First-principles data

We ran r²SCAN on a gallium dopant on a tin site (Ga(Sn)) in Sr₂SnO₄ (strontium orthostannate) (space group P4₂/ncm, tetragonal) (1 out of 4) and found that its net μ_spin per cell is 1 μ_B and its maximum local spin moment is 0.238 μ_B.
We ran r²SCAN on a cadmium dopant on a niobium site (Cd(Nb)) in monoclinic aluminum niobate (doped with 16.7% cadmium) and found that its net μ_spin per cell is 3 μ_B and its maximum local spin moment is 1.008 μ_B.
When a scandium dopant on a tungsten site (Sc(W)) in WAlO₄ (space group C2/m, monoclinic) (1 out of 6) is calculated with GGA-PBEsol, the net μ_spin per cell is 1 μ_B and the maximum local spin moment is 0.241 μ_B.
We ran GGA-PBEsol on a bismuth dopant on a selenium site (Bi(Se)) in CdZn₂SSe₂ (space group I-4m2, tetragonal) (1 out of 10) and found that its net μ_spin per cell is 1 μ_B and its maximum local spin moment is 0.201 μ_B.
We ran GGA-PBEsol on Na3Ag3Mn3Te5S (space group P31m) (middle pair) (remark: not the ground state) and found that its net μ_spin per cell is 30 μ_B, its maximum local spin moment is 4.239 μ_B and its pairwise interaction energy ΔE_int (positive = repulsive) is -0.069 eV.
When a copper dopant on a silver site (Cu(Ag)) in Co₄AgAl₅ (space group P4/mmm, tetragonal) (1 out of 4) is calculated with GGA-PBEsol (remark: doubtful), the net μ_spin per cell is 0.984 μ_B.
We ran GGA-PBEsol on a sodium dopant on a strontium site (Na(Sr)) (8-fold site) in Sr₃Sc₂O₆ (space group I4/mmm, tetragonal) (1 out of 9) (remark: doubtful) and found that its net μ_spin per cell is 0.250 μ_B and its maximum local spin moment is 0.023 μ_B.
We ran PBEsol+SOC on a neutral Hf-on-Fe antisite in Hf2FePtSb2 (space group I-42d) (24-atom cell) (remark: doubtful: the moment doesn't fit the electron count, so bands are partly filled on this k-mesh) and found that its net μ_spin per cell is 3.43 μ_B, its maximum local spin moment is 0.865 μ_B and its maximum absolute m_orb over all atomic sites is 0.065 μ_B.